First-principles data

Task: estimate the HISS result for the (11-20) Li₂Nb₂SSe₃ surface (P3m1) (8.6 Å thick film) (remark: doubtful: it includes the strain energy of another functional's geometry).
Answer: surface energy per unit area 1.31 J/m²

Task: estimate the r2SCAN+SOC result for the (10-10) CuInLa surface (P-62m) (19.3 Å thick film) (remark: doubtful: it includes the strain energy of another functional's geometry).
Answer: surface energy per unit area 1.13 J/m²

Q: What does DFT-r2SCAN give for the (10-10) AgAlGa₃ surface (P6₃mc) (5.1 Å thick film) (remark: doubtful: it includes the strain energy of another functional's geometry)?
A: The surface energy per unit area is 0.57 J/m².

Task: estimate the DFT-PBEsol result for the (101) Ge₂Ru₃V surface (P4/mmm) (5.7 Å thick film).
Answer: surface energy per unit area 2.32 J/m²